Y2AlSi (Amm2) | r²SCAN+SOC | DOS near EF (about ±0.2 eV) 0.616 states/eV per atom | average electron speed at the Fermi level 3.384 10⁵ m/s